Compound  Symmetry  Case  Method  Remark  Energy per atom referenced to the R32-ordered phase with 67% unlike pairs [meV/atom]
Ba2SrCu3As3  R32  R32 order with 42% unlike pairs  DFT-HSE06  doubtful: it includes the strain energy of another functional's geometry  -3.647